First-principles data

PBEsol run on ZnInNO (Pmc21) finished: softest optical mode frequency at q = 0 (negative if unstable) = 76.16 cm^-1
rMS-RPBEl run on LuAuOSe (Cmme) (remark: doubtful: it includes the strain energy of another functional's geometry) finished: E_form = -1.73 eV/atom
PBEsol run on IrPtNi2Si2 (P4mm) finished: softest optical mode frequency at q = 0 (negative if unstable) = 97.24 cm^-1
optB88-vdW run on PdSnBi2 (Cmmm) finished: volume = 28.0 A^3/atom